Computed values

Na4BaTe2 in R-3m, No. 166 by r2SCAN+rVV10, from the optical spectrum => intraband plasma frequency 1.54 eV
AgSr2BiS4 in Cmmm, No. 65 by hybrid DFT (HSE06) => computed band gap 1.47 eV
Ir3S8 in R-3, No. 148 by DFT (r2SCAN) => maximum atomic magnetic moment μ_max 0.22 μ_B, saturation magnetisation μ_0M_s 0.00 T, energy gain of the FM state over the most stable alternative spin configuration -17 meV per magnetic atom
Cs2Ni3Se4 in Fmmm, No. 69 by derived from perturbation theory for the dielectric response (r2SCAN) => refractive index for light polarised along the slowest principal axis 2.86, average Ni BEC 0.03 e
CaBiO2Cl in Cmcm by DFT (r2SCAN) => density ρ 5.63 g/cm3, E_coh per atom 4.48 eV atom⁻¹
PbBeSiO4 in Cc, No. 9 by DFT (r2SCAN) => computed band gap 4.33 eV
SrLuReH6 in F-43m, No. 216 by r2SCAN, static, by perturbation theory => static powder d_eff 19.67 pm/V, maximum static SHG coefficient for parallel polarizations 26.88 pm/V
Li16In2S7 in I4/mmm, No. 139 by DFT (r2SCAN) => magnetization M 0.00 μB per atom
NaAsSeS in Cc, No. 9 by DD-RSH-CAM with spin-orbit coupling => computed band gap 1.84 eV
LaN (lanthanum nitride) in Cmcm, No. 63 by DFT (r2SCAN) => magnetization M 0.00 μB per atom
Sr3B2N4 in Pm-3m, No. 221 by hybrid DFT (HSE06) => computed band gap 3.03 eV
Na2CuAlP2 in Ibam, No. 72 by hybrid DFT (HSE06) => computed smallest direct gap 2.16 eV